Simulation summary

[PBEsol] GeSi2N4 (space group Cc), neutral N vacancy (site 1 of 4), 28-atom cell, from the pure elements: defect formation energy = 4.3 eV
[r²SCAN] MoNb2W2 (space group No. 139), neutral antisite tungsten on the molybdenum sublattice, 25-atom cell, from the pure elements: defect formation energy = 0.2 eV
[WC] InAl3Sb4 (space group Amm2), neutral Al-on-In antisite, 32-atom cell, from the pure elements (remark: doubtful: it includes the strain energy of another functional's geometry): defect formation energy = -0.3 eV
[PBEsol] hafnium titanate (HfTiO4) (space group No. 7), neutral antisite hafnium on the titanium sublattice, 24-atom cell, from the pure elements (remark: doubtful): defect formation energy = -1.0 eV
[PET-OMAD-S (machine-learned potential)] Al12Mo (space group No. 204), neutral antisite molybdenum on the aluminum sublattice, 26-atom cell, Mo-rich: defect formation energy = 0.3 eV
[r²SCAN] Ga3AlN2P2 (space group Cm), neutral Ga vacancy (next to 2 N), 32-atom cell, from the pure elements: defect formation energy = 3.6 eV
[SevenNet-0 (machine-learned potential)] CHf5N4 (space group No. 87), neutral interstitial nitrogen, 30-atom cell, from the pure elements: defect formation energy = 2.0 eV
[PBE] Li4Sr (space group P63/mmc), neutral Li vacancy (next to 12 Li), 30-atom cell, Li-rich: defect formation energy = 0.3 eV
[PBEsol] Al2Cu (space group Cmcm), neutral Al vacancy (next to 8 Al and 4 Cu), 36-atom cell, Al-rich: defect formation energy = 0.5 eV
[PBEsol] Ba2MoO6Ti (space group No. 123), neutral antisite titanium on the barium sublattice, 30-atom cell, from the pure elements: defect formation energy = 3.4 eV
[optB86b-vdW] BiGa2Se4 (space group No. 126), neutral bismuth vacancy, 28-atom cell, from the pure elements (remark: doubtful: it includes the strain energy of another functional's geometry): defect formation energy = 2.5 eV
[r²SCAN] Hg2S2Se3Zn3 (space group No. 8), neutral mercury vacancy (next to 3 S and 1 Se), 30-atom cell, from the pure elements (remark: doubtful: it includes the strain energy of another functional's geometry): defect formation energy = 1.9 eV
[PBE] Hf3O8Zr (space group No. 121), neutral interstitial copper atom, 24-atom cell, from the pure elements: defect formation energy = 5.5 eV
[MACE-MPA-0 (machine-learned potential)] wurtzite magnesium oxide, neutral interstitial oxygen, 36-atom cell, Mg-rich: defect formation energy = 6.6 eV
[PET-OMat-S (machine-learned potential)] α-gallium oxide (space group No. 167), neutral gallium vacancy, 40-atom cell, Ga-rich: defect formation energy = 8.6 eV
[PBEsol] Nb5Se4 (space group No. 87), neutral antisite niobium on the selenium sublattice, 27-atom cell, Nb-rich: defect formation energy = 1.8 eV
[SevenNet-l3i5 (machine-learned potential)] Ge9Si (space group No. 8), neutral antisite silicon on the germanium sublattice (site 2 of 9), 30-atom cell, Si-rich: defect formation energy = 0.0 eV
[LDA] MoS8W3 (space group No. 44), neutral sulfur vacancy (site 1 of 4), 24-atom cell, from the pure elements (remark: doubtful: it includes the strain energy of another functional's geometry): defect formation energy = 4.0 eV
[PBEsol] rock-salt protactinium nitride, neutral nitrogen vacancy, 32-atom cell, Pa-rich: defect formation energy = 1.1 eV
[PET-OMAD-S (machine-learned potential)] AgInLi2 (space group No. 216), neutral antisite lithium on the indium sublattice, 32-atom cell, from the pure elements: defect formation energy = 0.8 eV
[r²SCAN] rucklidgeite (Bi2PbTe4), neutral bismuth vacancy, 28-atom cell, from the pure elements (remark: doubtful: it includes the strain energy of another functional's geometry): defect formation energy = 2.6 eV
[PBEsol] Al3NiPt (space group No. 8), neutral platinum vacancy, under -0.5% of biaxial strain in the (11-20) plane, 30-atom cell, from the pure elements: defect formation energy = 3.1 eV
[r²SCAN] CSi3 (space group No. 156), neutral interstitial carbon, 36-atom cell, Si-rich (remark: doubtful: it includes the strain energy of another functional's geometry): defect formation energy = 1.5 eV
[PBE+D3(BJ)] Mo2S2SeTe (space group No. 156), neutral antisite sulfur on the selenium sublattice, under -3% of biaxial strain in the (0001) plane, 24-atom cell, from the pure elements: defect formation energy = -0.5 eV
[AM05] Al2GaInN4 (space group No. 6), neutral antisite aluminum on the indium sublattice, 32-atom cell, from the pure elements (remark: doubtful: it includes the strain energy of another functional's geometry): defect formation energy = -3.2 eV
[PBE] GeSn (space group No. 166), neutral germanium vacancy, 28-atom cell, Sn-rich: defect formation energy = 1.7 eV
[PET-MAD-S 1.6 (machine-learned potential)] N2NbZr (space group No. 187), neutral niobium vacancy, 36-atom cell, from the pure elements: defect formation energy = 3.3 eV
[MACE-MPA-0 (machine-learned potential)] Li2Mg4NiPt (space group No. 166), neutral lithium vacancy, 32-atom cell, from the pure elements: defect formation energy = 0.5 eV
[MACE-MPA-0+D3(BJ) (machine-learned potential)] HfS5SeSn2 (space group No. 156), neutral antisite hafnium on the tin sublattice (next to 6 S), 36-atom cell, from the pure elements: defect formation energy = -3.1 eV
[PBEsol] SnGe9 (space group Cm), neutral O interstitial, 30-atom cell, Sn-rich: defect formation energy = -1.6 eV
[r²SCAN+D3(BJ)] AsCa3Cl3 (space group No. 221), neutral interstitial chlorine, 28-atom cell, from the pure elements (remark: doubtful: it includes the strain energy of another functional's geometry): defect formation energy = -0.6 eV
[SevenNet-l3i5 (machine-learned potential)] Bi2GeO5 (space group No. 36), neutral interstitial fluorine atom, 32-atom cell, from the pure elements: defect formation energy = -1.1 eV